Computed values

Crystal, System, Method, Remark, "Activation energy of the single wall step that crosses the defect, taken in the easier direction [eV]", "Activation energy of the single wall step that crosses the defect, taken in the harder direction [eV]", "Overall barrier to wall passage through the defect, lower-barrier direction [eV]", "Maximum cumulative energy rise as the domain wall passes the defect, harder direction [eV]", Total barrier to moving the same area of domain wall with no defect present [eV]
vacancy of oxygen at the 180-degree domain wall on (010) in polar orthorhombic (Pca21) HfO2, "with the tetragonal pattern kept and the polar layers in register, at -2% biaxial strain across the polar axis, charge 0, defect at (0.25, 0.75, 0.25) of the non-polar parent's cell, 3-fold O site, one defect per 52 Å² of wall, wall moving with oxygen staying in its cation tetrahedron", r2SCAN on r2SCAN+rVV10 geometries, not checked against measurements, 0.081, 0.081, 0.256, 0.257, 0.190